Sc4Ir3RhPt4Zn4 (P-43m)
functional: OFR2
remark: doubtful: it includes the strain energy of another functional's geometry
ΔE_f: -0.8 eV atom⁻¹

Sc₈Ta (I4/mmm, tetragonal), Scᵢ⁰, 27-atom simulation cell
functional: HSE12s
near-Fermi-level density of states (DOS, window half-width ≈ 0.4 eV): 0.944 states/eV per atom